DFT results

monoclinic Ga2O3, vacant gallium site (Va_Ga), Ga site type: 4 × O at mean 1.84 Å, spin polarization 1 μB at q = -2 and 0 μB at q = -3, metastable minimum used for q = -2
functional: r2SCAN meta-GGA
remark: one charge is never the lowest (negative U); such barriers missed their lab check, and real ones can be far lower
classical electron-capture energy barrier from the crossing of the configuration-coordinate curves, initial charge -2: 0.14 eV
activation barrier for capture of an electron at charge -2, Marcus model: 0.50 eV

β-SiC, vacant silicon site (Va_Si), total spin moment of 1 μB in the +1 charge state and 0 μB in the 0 charge state
functional: HISS
remark: the same atoms are lower as another defect; may be a broken-symmetry spin state; the spin is unsure; such barriers missed their lab check, and real ones can be far lower
hole capture barrier E_b (classical, CCD, initial charge state q = 0): 0.05 eV

monoclinic HfO2 [P21/c], strontium–hydrogen defect pair (Sr_Hf–H_i), total spin moment of 0 μB in the +1 charge state and 1 μB in the 0 charge state
functional: HISS
remark: one charge is never the lowest (negative U); from an extrapolated curve; such barriers missed their lab check, and real ones can be far lower
classical electron-capture energy barrier from the crossing of the configuration-coordinate curves, initial charge +1: 0.01 eV
activation barrier for capture of an electron at charge +1, Marcus model: 0.08 eV

β-Si3N4 [P63/m], chromium incorporated on the silicon sublattice (Cr_Si), total spin moment of 3 μB in the -1 charge state and 4 μB in the -2 charge state
functional: HISS
remark: such barriers missed their lab check, and real ones can be far lower
classical electron-capture energy barrier from the crossing of the configuration-coordinate curves, initial charge -1: 0.57 eV
activation barrier for capture of an electron at charge -1, Marcus model: 0.49 eV

α-Al2O3, cadmium incorporated on the aluminum sublattice (Cd_Al), total spin moment of 1 μB in the 0 charge state and 0 μB in the -1 charge state
functional: r2SCAN meta-GGA
remark: from an extrapolated curve; such barriers missed their lab check, and real ones can be far lower
hole capture barrier E_b (classical, CCD, initial charge state q = -1): 0.03 eV

α-GaN, boron–vacancy defect pair (B_Ga–Va_Ga), μ_tot(q = 0) = 3 μB, μ_tot(q = -1) = 2 μB, q = -1 in a metastable atomic configuration
functional: HSE06 hybrid DFT
remark: the spin is unsure; from an extrapolated curve; such barriers missed their lab check, and real ones can be far lower
hole capture barrier E_b (classical, CCD, initial charge state q = -1): 0.97 eV

α-quartz SiO2 [P3221], mercury incorporated on the silicon sublattice (Hg_Si), total spin moment of 1 μB in the +1 charge state and 0 μB in the 0 charge state
functional: HISS
remark: it has rearranged away from the named sites; the same atoms are lower as another defect; from an extrapolated curve; such barriers missed their lab check, and real ones can be far lower
hole capture barrier E_b (classical, CCD, initial charge state q = 0): 0.01 eV

monoclinic ZrO2 [P21/c], Si on Zr's site, net spin 1 μB at charge -1 and 0 μB at charge -2
functional: r2SCAN meta-GGA
remark: a lower electronic state was found; one charge would lose its carrier to a band; the host also self-traps holes; from an extrapolated curve; such barriers missed their lab check, and real ones can be far lower
hole capture barrier E_b (classical, CCD, initial charge state q = -2): 2.23 eV

GaInO4Zn [P2/m], technetium at the gallium position, cation-ordered structure, total magnetic moment 2 μB for q = +2 and 3 μB for q = +1
functional: HSE06 hybrid DFT
remark: from an extrapolated curve; such barriers missed their lab check, and real ones can be far lower
classical electron-capture energy barrier from the crossing of the configuration-coordinate curves, initial charge +2: 0.04 eV
activation barrier for capture of an electron at charge +2, Marcus model: 0.03 eV
Marcus activation energy for hole capture by the defect in charge state +1: 0.10 eV

diamond cubic Si [Fd-3m], Rh on Si's site, net spin 0 μB at charge +1 and 1 μB at charge 0
functional: r2SCAN meta-GGA
remark: the carrier changes its orbital on the way; from an extrapolated curve; such barriers missed their lab check, and real ones can be far lower
hole capture barrier E_b (classical, CCD, initial charge state q = 0): 0.19 eV

HfZrO4 [Pc], Pt on Hf's site, net spin 0 μB at charge -2 and 1 μB at charge -3, in a metastable form at charge -3
functional: HSE06 hybrid DFT
remark: one charge is never the lowest (negative U); such barriers missed their lab check, and real ones can be far lower
classical electron-capture energy barrier from the crossing of the configuration-coordinate curves, initial charge -2: 0.06 eV
activation barrier for capture of an electron at charge -2, Marcus model: 0.06 eV

A-La2O3, zinc incorporated on the lanthanum sublattice (Zn_La), total spin moment of 2 μB in the +1 charge state and 1 μB in the 0 charge state
functional: r2SCAN meta-GGA
remark: the same atoms are lower as another defect; the carrier changes its orbital on the way; one vibration describes it poorly; the host also self-traps holes; from an extrapolated curve; such barriers missed their lab check, and real ones can be far lower
hole capture barrier E_b (classical, CCD, initial charge state q = 0): 0.15 eV
Marcus activation energy for hole capture by the defect in charge state 0: 0.11 eV